{"compound": "Ni2RhZn3Zr3", "space_group": "P-62m", "method": "r²SCAN", "mean Zr Bader volume [Å3]": 14.2, "mean Ni Bader volume [Å3]": 17.5, "mean Rh Bader volume [Å3]": 19.4, "mean Zn Bader volume [Å3]": 15.1}
{"compound": "AlZn8", "space_group": "I4/mmm", "method": "r²SCAN", "mean Zn Bader volume [Å3]": 15.2, "mean Al Bader volume [Å3]": 13.7}
{"compound": "Bi3CuGd5", "space_group": "P6_3/mcm", "method": "r2SCAN+rVV10", "mean Gd Bader volume [Å3]": 20.8, "mean Cu Bader volume [Å3]": 23.2, "mean Bi Bader volume [Å3]": 39.0}
{"compound": "La2AgScSe5", "space_group": "Cmc21", "method": "r2SCAN+rVV10", "mean Ag Bader volume [Å3]": 19.9, "mean La Bader volume [Å3]": 21.7, "mean Sc Bader volume [Å3]": 11.1, "mean Se Bader volume [Å3]": 29.4}